Simulation summary

With HISS, we obtain for Al on Ga's site near the interface of amorphous Al2O3 on amorphous InGaZnO4 (2.2 Å into the amorphous InGaZnO4 from interface 1) (remark: one site in one model; includes a wider rearrangement of the stack; the same calculation in HSE06 missed its lab check) a transition level above valence band of amorphous InGaZnO4 (+2/0) of 1.90 eV.